magnesium silicide (Fm-3m, #225), neutral V_Si center, supercell of 24 atoms; HSE (remark: doubtful); net spin magnetization integrated over the cell: 0.250 μ_B; maximum site-projected spin moment: 0.004 μ_B